Calculations on gaseous CF3CCHF with ωB97M-V//ωB97X-D3(BJ) (remark: not checked against measurements) yield an IE_ad (rearranged cation structure) of 7.65 eV.
Calculations on gaseous CF3CFCN with ωB97M-V//ωB97X-D3(BJ) (remark: not checked against measurements) yield a first adiabatic ionization energy of 10.20 eV.
With ωB97M-V//ωB97X-D3(BJ), we obtain for gaseous Ga(nBu) (name: butylgallium) (remark: not checked against measurements) a first adiabatic ionization energy of 7.19 eV.
With r2SCAN-D4//ωB97X-D3(BJ), we obtain for gaseous AlMe2(NHMe) (name: dimethyl(methylamido)aluminium) (remark: not checked against measurements) a first adiabatic ionization energy of 8.03 eV.
With ωB97M-V//ωB97X-D3(BJ), we obtain for gaseous Al(SMe) (name: (methanethiolato)aluminium) (remark: not checked against measurements) a first adiabatic ionization energy of 8.24 eV.
With ωB97M-V//ωB97X-D3(BJ), we obtain for gaseous PMe2(iPr) (name: isopropyldimethylphosphine) (remark: not checked against measurements) a first adiabatic ionization energy of 7.64 eV.
With PBE0-D3(BJ)//ωB97X-D3(BJ), we obtain for gaseous WCl3 (name: tungsten trichloride) (remark: not checked against measurements; a ground state's spin is unsure) a first adiabatic ionization energy of 8.22 eV.
With B2GP-PLYP-D3(BJ)//ωB97X-D3(BJ), we obtain for gaseous RuF(CO) (name: carbonylfluororuthenium) (remark: not checked against measurements; a ground state's spin is unsure) a first adiabatic ionization energy of 8.86 eV.